## diffusion of the Si vacancy along the coincidence interface of tetragonal WSi2(110) with N-terminated TiN(111), periodic interface cell with 4:9 surface cells, 0.2° between the lattices, TiN strain 1.2% × 0.4%
RPBE results
remark: the same calculation in r2SCAN missed its lab check; an idealized interface
migration barrier (along [-111]): 1.03 eV
migration barrier (in the plane, perpendicular to [-111]): 1.03 eV
migration barrier in the easiest direction minus the bulk's: 0.40 eV
migration barrier in the easiest direction minus the bulk's, plus the segregation energy: -0.65 eV